NaMoO<sub>3</sub> (Pm-3m, No. 221) by r2SCAN+rVV10 (remark: the magnetic order is undecided) → net magnetization 0.0 Bohr magnetons per atom